CsLiGeF6 (P312), -3% biaxial strain in the (0001) plane by HSE06 hybrid DFT => calculated E_g (direct) 8.614 eV, strain energy per atom 5.341 meV per atom, ⟨σ_∥⟩ (tension positive) -1.756 GPa
CaI6Th (C2/m, No. 12) by DFT-LDA => calculated VBM–CBM gap 2.50 eV
Al6Lu2Pd (P-3m1, No. 164) by OFR2 => calculated VBM–CBM gap 0.00 eV
cubic CaZrO3 (Pm-3m) by rigid-ion Morse (force field) => lowest optical-branch frequency at the BZ center (negative for an imaginary mode) -92.63 cm⁻¹